* pristine MgO(100), Ta atom (bonded to 5 Cl, and to O of the surface) of intact adsorbed TaCl5, θ = 0.71 nm⁻²: r2SCAN ΔSCF on r2SCAN+rVV10 geometries (remark: not checked against measurements; a bond of the surface opens; less sure for a transition metal in a compound) initial-state part of the Ta 4f7/2 shift (relative to Ta bonded to 5 Cl in gaseous TaCl5) -1.31 eV